| formula | space group | system | theory | remark | result |
|---|---|---|---|---|---|
| tetragonal RuCrV4 | P4/mmm, No. 123 | lattice fixed to that of V4WRu | MS0 | - | DOS within ~0.2 eV of E_F 0.637 states/eV per atom |
| rhombohedral IrAgCuBr6 | R3, No. 146 | - | r2SCAN+D3(BJ)-ATM | - | DOS within ~0.2 eV of E_F 0.695 states/eV per atom |
| monoclinic InB3N3Sb | Cm, No. 8 | - | hybrid DFT (HSE06) | doubtful: it relaxed to a cell whose proportions differ from the given one's by over 8% | DOS within ~0.2 eV of E_F 0.174 states/eV per atom |
| monoclinic Co2Se3 | P2_1/m, No. 11 | +0.5% uniaxial strain parallel to [001] | vdW-DF2 | - | DOS within ~0.2 eV of E_F 0.534 states/eV per atom |
| monoclinic RhNiCo2W2 | C2, No. 5 | ε_biax = +1.6% in the (001) plane | hybrid DFT (HSE06) | - | DOS within ~0.2 eV of E_F 0.547 states/eV per atom; energy difference ΔE with respect to the unstrained lattice 10.93 meV per atom; mean in-plane stress (negative in compression) 8.348 GPa |
| cubic CuPdPtV | F-43m, No. 216 | - | SCAN+rVV10 | - | DOS within ~0.2 eV of E_F 0.892 states/eV per atom; mean magnitude of the group velocity on the Fermi surface 2.397 10⁵ m/s |
| V3PdCu | I4mm | +1.5% biaxial strain in the (001) plane | MS1 | - | DOS within ~0.2 eV of E_F 0.791 states/eV per atom |
| monoclinic ZnSr2GeN | P2_1/m, No. 11 | - | hybrid DFT (HSE06) | - | DOS within ~0.2 eV of E_F 0.400 states/eV per atom; polycrystalline shear modulus in the Voigt-Reuss-Hill approximation 30.01 GPa; isotropic Young's modulus in the Voigt–Reuss–Hill (VRH) scheme 74.78 GPa; Poisson's ratio ν_H in the Hill approximation 0.246; longitudinal acoustic velocity (polycrystalline average) 4.389 km/s; speed of sound (shear waves, polycrystal) 2.547 km/s |